## In2Ga2Al2Sb5As (Pm)
r²SCAN results
energy of mixing from InGaAlAs3 and InGaAlSb3 in the Pm structure: 22.49 meV/atom